Calculated properties

At the PET-OMat-S (machine-learned potential) level, CHfNZr (P4/mmm, #123) (remark: without LO-TO splitting) shows a highest-frequency Γ mode without LO–TO splitting of 540 cm^-1.

According to DFT-LDA, an atomically thin sheet of 3R-molybdenum diselenide (R3m, #160) (3-layer) has a cleaving energy of 0.2 J/m².

At the r2SCAN meta-GGA level, a neutral B interstitial in C15 HfZn2 (Fd-3m) (24-atom cell) shows an average DOS within approximately ±0.4 eV of the Fermi level of 0.709 states/eV per atom.

According to RPBE, the (110) Heusler MnNi2Sn surface (Fm-3m, #225) (thickness t = 8.4 Å) has an average DOS within approximately ±0.2 eV of the Fermi level of 0.613 states/eV per atom, a near-E_F spin polarization of -29.80 % and a maximum local spin moment of 3.901 Bohr magnetons.